Calculated properties

Within HSE06 on r2SCAN geometries, Sn-doped InP (F-43m, 7.3×10²⁰ cm⁻³, 3.7% of In sites substituted) (periodic doping, neutral charge state, lattice vectors held at pristine r2SCAN+rVV10 values, SOC off) (remark: this method missed its lab check; the sampled k-points may miss some valleys) is found to have a rise of the absorption edge (undoped host with as many electrons in jellium) of 1.085 eV, an optical effective mass (undoped host with as many electrons in jellium) of 0.271 m_e and a unscreened plasma energy (undoped host with as many electrons in jellium) of 1.92 eV.
The reaction Hf(acac)* + Hacac(g) → Hf(acac)2* + H* (on O) at a top Hf atom (originally bonded to 6 O) on pristine monoclinic HfO₂(-111) (surface area of 1.31 nm² per cell) was studied in r2SCAN+rVV10 (remark: not checked against measurements; a state may be metastable; crowded by its periodic images), where its reaction energy of the ligand's uptake equals -2.30 eV.
AlN (wurtzite), In content 4.17% and Lu content 4.17% of cation sites (fully relaxed, single Al₄₄In₂Lu₂N₄₈ SQS) was studied in r2SCAN+rVV10, where its effective coordination number of N equals 3.9 and its mean bond length of N equals 1.904 Å.
The reaction Hhfac → hfac* + H* (by O-H scission, with the H going to the surface's N; Hhfac = hexafluoroacetylacetone (enol)) on pristine TiN(100) (A = 1.16 nm² per cell) was studied in r2SCAN+rVV10, where its Bader charge of the reacting Ti atom at the transition state equals 1.92 e, its Bader charge of the reacting N atom at the transition state equals -1.74 e, its Bader charge of the reacting O atom at the transition state equals -1.17 e and its Bader charge of the reacting H atom at the transition state equals 0.54 e.
Within HSE06 + transition-state theory with a kT/h prefactor, a near-interface Si dangling bond with one Ge and two Si back-bonds under HfO₂/SiO₂ on Si-strained Si₀.₇₅Ge₀.₂₅(001) (0.4 Å into the Si0.75Ge0.25 from interface 1, the upper (001) face of Si0.75Ge0.25 against SiO2, total charge +1, reaction: Si-H → bare Si + H in a nearby bond) (remark: one path at one site in one model; the products have a lower arrangement; this method missed its lab check) is found to have a log10 of the zero-point-corrected reverse rate per second (at 125 °C) of 6.6 and a log10 of the zero-point-corrected reverse rate per second (at 400 °C) of 9.4.
Within ωB97M-V//r2SCAN+rVV10 with a CCSD(T) cluster correction, the reaction OH* + BuPO3H2 → O2P(OH)Bu* + H2O (BuPO3H2 = butylphosphonic acid) on methylated amorphous SiO2 (a model of SiOCH), with 2.8 Si-CH3 and 1.4 OH per nm² (1.45 nm² cell) (remark: r2SCAN+rVV10 missed its lab check on barriers; one patch of a glass that a learned potential made; the slab may have a lower form) is found to have a transition-state energy (relative to the separated reactants) of -0.44 eV.
Within B3LYP-D4/C-PCM, the first intermediate in the aqueous cleavage of the Si-O bond of Si(OH)2-O in the ring Si(OH)2O(Si(OH)2O)3 (a cluster model of SiO2) by HF (3 further explicit waters, etchant at 1 mol/L, associative path; at this point: adduct) is found to have a Si-O distance (bond to the leaving group) of 1.643 Å, a Si-F distance (new bond) of 1.715 Å and an angle between the new bond and the bond to the leaving group of 94 degrees.
the electron-attachment-induced cleavage of vapor-phase C₃H₆ into neutral CH₃CHCH and the atomic hydrogen anion (parent molecule: propene) was studied in B2GP-PLYP-D3(BJ)//ωB97X-D3(BJ) (remark: not checked against measurements), where its thermochemical threshold energy at 0 K equals 4.17 eV.
Within r2SCAN+rVV10, Hf(OMe)4 adsorbed on bare monoclinic WO3(001) (0.92 intact molecules per nm²) (remark: partly dissociated, with a bond stretched by over 18%) is found to have a net Bader charge on the adsorbate of 0.27 e and a vacuum level shift on adsorption of -0.63 eV.
the reaction Ni(iPr-amd)* → Ni(CH3CH(CH3)NC(CH2)NCH(CH3)CH3)* + H* on Ni/Si-terminated NiSi(111) (iPr-amd: N,N'-diisopropylacetamidinate) was studied in RPBE//rev-vdW-DF2, where its activation barrier from the adsorbed reactant equals 2.20 eV.
the reaction Ta((CH3)3CNH)(NH3)* → Ta(NH3)* + (CH3)3CNH* on N-terminated ε-TaN(10-11) was studied in r2SCAN+rVV10//rev-vdW-DF2 (remark: the same calculation in rev-vdW-DF2 missed its lab check), where its activation barrier from the adsorbed reactant equals 0.99 eV.
Tetrakis(dimethylamido)zirconium adsorbed on a full inhibitor layer of (dimethylamino)trimethylsilane (bound by SiMe3(NMe2) + H* → SiC3H9* + C2H7N; 3.0 per nm²) on m-ZrO₂(-111) hydroxylated with 4.5 bridging OH nm⁻² (A = 1.33 nm² per cell) was studied in optB88-vdW//r2SCAN+rVV10 (remark: not checked against measurements), where its molecular adsorption energy (negative if bound) equals -0.93 eV.
Within rev-vdW-DF2//r2SCAN+rVV10, the reaction O-H* + Hf(MeCp)2Me(OMe) → O-Hf(MeCp)2(OMe)* + CH4 (Hf(MeCp)2Me(OMe) = methoxo(methyl)bis(methylcyclopentadienyl)hafnium) at a full inhibitor layer of bis(dimethylamino)dimethylsilane (bound by SiMe2(NMe2)2 + H* → SiC4H12N* + C2H7N; 1.7 per nm²) on amorphous HfO2 with 6.7 OH per nm² (1.19 nm² cell) (remark: not checked against measurements; a surface atom is drawn up, over an unknown barrier; one patch of a glass that a learned potential made; the separated products may be too high) is found to have a reaction energy (from the separated reactants to the separated products) of -0.60 eV.
Within ωB97M-V//ωB97X-D3(BJ), the gas-phase reaction e + Hf(SiH₃)Cl₃ → SiH₃⁺ + HfCl₃ + 2e (remark: not checked against measurements) is found to have a thermochemical threshold energy at 0 K of 10.65 eV.
Within RPBE//r2SCAN+rVV10, the reaction H* + H* → H2(g) (recombinative desorption) at two neighbouring top atoms (In-H and Ga-H) on H-terminated GaN(0001) (three out of four top-layer atoms carry H, 1.05 nm² simulation cell) (remark: not checked against measurements) is found to have a reaction energy (to the separated products) of 1.00 eV, a reaction energy (to the adsorbed products, before desorption) of 1.06 eV and a desorption energy of the gaseous product of -0.06 eV.
Within DFT (PBEsol), the Al₃Sc(111)/C/Al₃Sc(111) contact (L1_2 leads, 11.5 C atoms/nm²) (aligned leads with parallel close-packed rows, layers given bottom to top) (remark: the same calculation in r2SCAN missed its lab check; an idealized interface) is found to have a work of separation (at the weakest cut) of 2.46 J/m².